First-principles data

DFT (r2SCAN) predicts that Al5TiSc4 in #123 has an average partial charge on scandium by Bader partitioning of 1.28 e, an average partial charge on titanium by Bader partitioning of 0.74 e and an average partial charge on aluminum by Bader partitioning of -1.17 e. DFT (r2SCAN) gives CaRh2Al3 in Cmcm an average partial charge on calcium by Bader partitioning of 1.39 e, an average partial charge on rhodium by Bader partitioning of -2.85 e and an average partial charge on aluminum by Bader partitioning of 1.44 e. r2SCAN+rVV10 predicts that YLa2Tl3Se6 in #12 has an average partial charge on thallium by Bader partitioning of 0.56 e, an average partial charge on lanthanum by Bader partitioning of 1.83 e, an average partial charge on yttrium by Bader partitioning of 1.95 e and an average partial charge on selenium by Bader partitioning of -1.22 e. DFT (r2SCAN) gives Ga3Rh4Mn in #166 an average partial charge on manganese by Bader partitioning of 0.88 e, an average partial charge on rhodium by Bader partitioning of -0.69 e and an average partial charge on gallium by Bader partitioning of 0.62 e.